First-principles data

HSE06 run on BaSrZnAl (R3m) (remark: doubtful: it includes the strain energy of another functional's geometry) finished: ΔHf = -0.18 eV atom⁻¹
PBEsol run on NaAuC2 (P4/mmm) finished: K0 = 52 GPa
HSE06 run on NaLi₃B₄C₄ (P-6m2, hexagonal) finished: theoretical band-gap energy = 0.00 eV
PBEsol run on AuInCr₄S₈ (F-43m, cubic), neutral In-on-Cr antisite, 28-atom cell, chemical potentials of the pure elements finished: formation energy = 0.71 eV